Calculated properties

the gas-phase ion-pair formation e⁻ + MoCp(NH2)2 → MoCp(NH2)⁺ + NH2⁻ + e⁻ was studied in PBE0-D3(BJ)//ωB97X-D3(BJ) (remark: not checked against measurements; a ground state's spin is unsure), where its reaction threshold energy from thermochemistry at 0 K equals 8.50 eV.
the gas-phase ion-pair formation e⁻ + TeHMe → TeMe⁺ + H⁻ + e⁻ was studied in CCSD(T)//ωB97X-D3(BJ) (remark: not checked against measurements), where its reaction threshold energy from thermochemistry at 0 K equals 10.30 eV.
Within B2GP-PLYP-D3(BJ)//ωB97X-D3(BJ), gas-phase dissociative attachment (e + NH2I → H + NHI⁻, anion made up of weakly associated fragments) (remark: not checked against measurements; a ground state's spin is unsure) is found to have a reaction threshold energy from thermochemistry at 0 K of 2.33 eV.
Within CCSD(T)//ωB97X-D3(BJ), the gas-phase dissociative electron attachment e⁻ + AlH2(OMe) → AlH(OMe)⁻ + H (remark: not checked against measurements) is found to have a reaction threshold energy from thermochemistry at 0 K of 2.42 eV.
Within CCSD(T)//ωB97X-D3(BJ), the gas-phase ion-pair formation e⁻ + HfEtCl2 → HfCl2⁻ + C2H5⁺ + e⁻ (remark: not checked against measurements) is found to have a reaction threshold energy from thermochemistry at 0 K of 9.57 eV.
the gas-phase ion-pair formation e⁻ + NMe2Pr → CH3NCH2CH2CH3⁺ (rearranged) + CH3⁻ + e⁻ (parent molecule: N,N-dimethylpropylamine) was studied in B2GP-PLYP-D3(BJ)//ωB97X-D3(BJ) (remark: not checked against measurements), where its reaction threshold energy from thermochemistry at 0 K equals 8.29 eV.
Within ωB97M-V//ωB97X-D3(BJ), the gas-phase dissociative ionization e⁻ + InMe2(OAc) → InMe2⁺ + OAc + 2 e⁻ (remark: not checked against measurements) is found to have a reaction threshold energy from thermochemistry at 0 K of 10.47 eV.
Within PBE0-D3(BJ)//ωB97X-D3(BJ), the gas-phase dissociative electron attachment e⁻ + ClF5 → ClF4⁻ + F (remark: not checked against measurements) is found to have a reaction threshold energy from thermochemistry at 0 K of -3.53 eV.
the gas-phase dissociative electron attachment e⁻ + SeH(NH2) → Se(NH2) + H⁻ was studied in PBE0-D3(BJ)//ωB97X-D3(BJ) (remark: not checked against measurements), where its reaction threshold energy from thermochemistry at 0 K equals 2.12 eV.
the gas-phase dissociative ionization e⁻ + CH2NMe2 → MeN=CH2⁺ + CH3 + 2 e⁻ (parent molecule: dimethylaminomethyl radical) was studied in CCSD(T)//ωB97X-D3(BJ) (remark: not checked against measurements), where its reaction threshold energy from thermochemistry at 0 K equals 9.87 eV.
Within B2GP-PLYP-D3(BJ)//ωB97X-D3(BJ), the WF2Cl3 + Cl⁻ channel of DEA to gaseous WF2Cl4 (remark: not checked against measurements) is found to have a reaction threshold energy from thermochemistry at 0 K of -0.96 eV.
Within ωB97M-V//ωB97X-D3(BJ), the gas-phase dissociative ionization e⁻ + In(allyl)2 → In(allyl)⁺ + allyl + 2 e⁻ (remark: not checked against measurements) is found to have a reaction threshold energy from thermochemistry at 0 K of 7.20 eV.
Within PBE0-D3(BJ)//ωB97X-D3(BJ), the gas-phase dissociative ionization e⁻ + TiF2(OH) → TiF2⁺ + OH + 2 e⁻ (remark: not checked against measurements) is found to have a reaction threshold energy from thermochemistry at 0 K of 12.94 eV.
Within PBE0-D3(BJ)//ωB97X-D3(BJ), the SH⁻ + Sn(SH)2 fragmentation channel in DEA to gaseous Sn(SH)3 (remark: not checked against measurements) is found to have a reaction threshold energy from thermochemistry at 0 K of -0.85 eV.
Within r2SCAN-D4//ωB97X-D3(BJ), the gas-phase ion-pair formation e⁻ + LiCp → Li⁺ + Cp⁻ + e⁻ (remark: not checked against measurements) is found to have a reaction threshold energy from thermochemistry at 0 K of 7.17 eV.
Within r2SCAN-D4//ωB97X-D3(BJ), the gas-phase ion-pair formation e⁻ + RuO2(OH)2 → RuO2(OH)⁺ + OH⁻ + e⁻ (remark: not checked against measurements) is found to have a reaction threshold energy from thermochemistry at 0 K of 11.26 eV.
ReOF2⁻ formation by electron attachment to gas-phase ReOF3 with loss of a neutral fluorine atom was studied in PBE0-D3(BJ)//ωB97X-D3(BJ) (remark: not checked against measurements; a ground state's spin is unsure), where its reaction threshold energy from thermochemistry at 0 K equals 2.49 eV.
Within B2GP-PLYP-D3(BJ)//ωB97X-D3(BJ), the gas-phase dissociative ionization e⁻ + Mo(CO)2(CNMe) → Mo(CO)2 + CNMe⁺ + 2 e⁻ (CNMe: methyl isocyanide) (remark: not checked against measurements; a ground state's spin is unsure) is found to have a reaction threshold energy from thermochemistry at 0 K of 14.02 eV.
the gas-phase ion-pair formation e⁻ + Hf(OMe)4(NCMe) → Hf(OMe)3(NCMe)⁺ + OCH3⁻ + e⁻ (NCMe: acetonitrile) was studied in PBE0-D3(BJ)//ωB97X-D3(BJ) (remark: not checked against measurements), where its reaction threshold energy from thermochemistry at 0 K equals 7.27 eV.
Within B2GP-PLYP-D3(BJ)//ωB97X-D3(BJ), AlCl3⁻ formation from gaseous AlCl3(OH2) by electron-induced dipolar dissociation with loss of H2O⁺ (remark: not checked against measurements) is found to have a reaction threshold energy from thermochemistry at 0 K of 12.26 eV.
Within ωB97M-V//ωB97X-D3(BJ), the formation of the Co(CO)(N2)⁺/NO⁻ ion pair in electron collisions with free Co(CO)(NO)(N2) molecules (remark: not checked against measurements; spin-contaminated) is found to have a reaction threshold energy from thermochemistry at 0 K of 7.84 eV.
the gas-phase dissociative ionization e⁻ + BF(OH) → B(OH)⁺ + F + 2 e⁻ was studied in PBE0-D3(BJ)//ωB97X-D3(BJ) (remark: not checked against measurements), where its reaction threshold energy from thermochemistry at 0 K equals 14.73 eV.
the gas-phase dissociative electron attachment e⁻ + GeMe2Et → GeMe2⁻ + C2H5 was studied in r2SCAN-D4//ωB97X-D3(BJ) (remark: not checked against measurements), where its reaction threshold energy from thermochemistry at 0 K equals 1.18 eV.
Within PBE0-D3(BJ)//ωB97X-D3(BJ), MoF5⁻ formation from gaseous Mo(SiH3)F5 by electron-induced dipolar dissociation with loss of SiH3⁺ (remark: not checked against measurements) is found to have a reaction threshold energy from thermochemistry at 0 K of 5.95 eV.
the gas-phase ion-pair formation e⁻ + WCl5(OEt) → WCl4(OEt)⁺ + Cl⁻ + e⁻ was studied in ωB97M-V//ωB97X-D3(BJ) (remark: not checked against measurements), where its reaction threshold energy from thermochemistry at 0 K equals 6.63 eV.
the SiH3⁻ + Si(SiH3)3 fragmentation channel in DEA to gaseous Si5H12 was studied in CCSD(T)//ωB97X-D3(BJ) (remark: not checked against measurements), where its reaction threshold energy from thermochemistry at 0 K equals 1.75 eV.
Within ωB97M-V//ωB97X-D3(BJ), the gas-phase ion-pair formation e⁻ + Zn(SH)2 → Zn(SH)⁺ + SH⁻ + e⁻ (remark: not checked against measurements) is found to have a reaction threshold energy from thermochemistry at 0 K of 9.44 eV.
Within CCSD(T)//ωB97X-D3(BJ), the Zn(OH) + H⁻ channel of DEA to gaseous ZnH(OH) (remark: not checked against measurements) is found to have a reaction threshold energy from thermochemistry at 0 K of 2.77 eV.
the gas-phase ion-pair formation e⁻ + SiF(NHMe) → Si(NHMe)⁺ + F⁻ + e⁻ was studied in B2GP-PLYP-D3(BJ)//ωB97X-D3(BJ) (remark: not checked against measurements), where its reaction threshold energy from thermochemistry at 0 K equals 9.49 eV.
the gas-phase electron-impact dissociative ionization e + BH(NH2)2 → BH(NH2)⁺ + NH2 + 2e was studied in B2GP-PLYP-D3(BJ)//ωB97X-D3(BJ) (remark: not checked against measurements), where its reaction threshold energy from thermochemistry at 0 K equals 12.33 eV.
Within ωB97M-V//ωB97X-D3(BJ), the gas-phase dissociative electron attachment e⁻ + MoO2Cl2(SMe2) → MoO2Cl2⁻ + Me2S (remark: not checked against measurements) is found to have a reaction threshold energy from thermochemistry at 0 K of -2.23 eV.
Within r2SCAN-D4//ωB97X-D3(BJ), the SiH3⁻ + ZrCl3 fragmentation channel in DEA to gaseous Zr(SiH3)Cl3 (remark: not checked against measurements) is found to have a reaction threshold energy from thermochemistry at 0 K of 0.96 eV.